Computed values

We ran r²SCAN on W_Si at the CoSi2(111) (Si-terminated)/TaN(0001) (WC-type, N-terminated) coincidence interface (substituting for Si 0.9 Å from the interface plane, one solute atom per 0.86 nm², matched at 7:12 surface cells, rotated by 10.9°, TaN strained by -2.2% and -2.2%) (remark: not checked against measurements; an idealized interface, with no sites tried inside the TaN; a lower structure may exist; the clean interface may be only metastable) and found that its solute segregation energy, referenced to a substitutional site in bulk CoSi2 (negative values favour segregation) is -0.46 eV.